Calculated properties

At the PBEsol level, Nb4VC2N3 (space group P3m1) shows a DOS within ~0.4 eV of EF of 0.490 states/eV per atom.
According to r²SCAN+SOC, the magnesium molybdenum nitride Mg3MoN3 (space group Cmcm) has a DOS within ~0.4 eV of EF of 0.124 states/eV per atom.
According to HSE06, Y substituting for Ta in Ba3Ta2O7 (space group I4/mmm) (1 in 4) has a DOS within ~0.4 eV of EF of 0.222 states/eV per atom.
According to PBEsol, Cd substituting for In in LaPdIn4Ga2 (space group P4/mmm) (1 in 16) has a DOS within ~0.4 eV of EF of 0.310 states/eV per atom.